Relaxed structures from a DFT study of N2O adsorbed on bare GaN(10-10)

They can include metastable forms and reference structures, such as a clean host or a free molecule. Learned potentials proposed many of the starting structures, and made any amorphous part.

A slab (Ga48N50O), relaxed in r2SCAN+rVV10 with the first 48 atoms held:
99
Lattice="10.8451 0 0 -4.9375 9.0948 0 0 0 26" pbc="T T F"
N 8.517 0.959 5
N 0.464 2.475 5
N 3.256 3.991 5
N 6.048 5.507 5
N -2.005 7.022 5
N 0.787 8.538 5
Ga 1.319 0.9 5.248
Ga 4.111 2.416 5.248
Ga 6.903 3.932 5.249
Ga -1.15 5.448 5.248
Ga 1.642 6.963 5.248
Ga 4.434 8.479 5.248
Ga 6.825 0.746 5.797
Ga -1.228 2.262 5.797
Ga 1.564 3.777 5.797
Ga 4.356 5.293 5.797
Ga -3.697 6.809 5.797
Ga -0.904 8.325 5.797
N 3.105 0.939 5.881
N 5.897 2.455 5.882
N -2.155 3.97 5.882
N 0.637 5.486 5.881
N 3.429 7.002 5.881
N -4.624 8.518 5.881
N 7.118 0.207 7.729
N -0.935 1.723 7.729
N 1.857 3.238 7.729
N 4.649 4.754 7.729
N -3.404 6.27 7.729
N -0.612 7.786 7.729
Ga -0.011 0.02 7.779
Ga 2.781 1.536 7.779
Ga 5.574 3.052 7.779
Ga -2.48 4.567 7.779
Ga 0.313 6.083 7.779
Ga 3.105 7.599 7.779
N 1.699 0.199 8.649
Ga 8.215 1.515 8.622
N 4.491 1.715 8.649
Ga 0.163 3.03 8.622
N 7.283 3.232 8.65
Ga 2.955 4.546 8.622
N -0.769 4.747 8.649
Ga 5.747 6.062 8.622
N 2.023 6.262 8.649
Ga -2.306 7.577 8.622
N 4.815 7.778 8.649
Ga 0.486 9.093 8.622
Ga 1.398 0.755 10.509
N 8.518 0.955 10.479
Ga 4.19 2.271 10.509
N 0.466 2.472 10.479
Ga 6.979 3.791 10.508
N 3.259 3.988 10.479
Ga -1.073 5.306 10.505
N 6.052 5.508 10.482
Ga 1.719 6.823 10.507
N -2.003 7.019 10.479
Ga 4.513 8.334 10.509
N 0.784 8.536 10.482
Ga 6.806 0.778 11.345
Ga 9.599 2.292 11.344
Ga 1.549 3.809 11.344
Ga 4.34 5.327 11.345
N 3.092 0.965 11.399
N 5.885 2.481 11.403
N -2.169 3.995 11.398
N 0.624 5.511 11.397
Ga -3.708 6.846 11.359
N 3.413 7.027 11.403
Ga -0.929 8.354 11.358
N -4.638 8.543 11.4
N 7.132 0.183 13.242
N 9.922 1.696 13.239
N 1.873 3.214 13.239
N 4.661 4.73 13.243
N -3.386 6.251 13.247
N -0.605 7.76 13.246
Ga 2.792 1.497 13.332
Ga 5.589 3.022 13.336
Ga 8.379 4.54 13.319
Ga 0.329 6.057 13.317
Ga 3.121 7.57 13.335
Ga -4.921 9.085 13.333
Ga 5.342 0.143 13.865
Ga 8.136 1.663 13.869
Ga 0.087 3.171 13.862
Ga 2.874 4.694 13.87
Ga 5.67 6.209 13.866
Ga -2.378 7.71 13.963
N 1.695 0.207 14.14
N 4.489 1.717 14.13
N 7.284 3.239 14.138
N -0.768 4.745 14.125
N 2.015 6.267 14.138
N 4.815 7.782 14.13
N -1.908 6.866 16.07
N -1.408 6.013 16.614
O -0.903 5.155 17.216
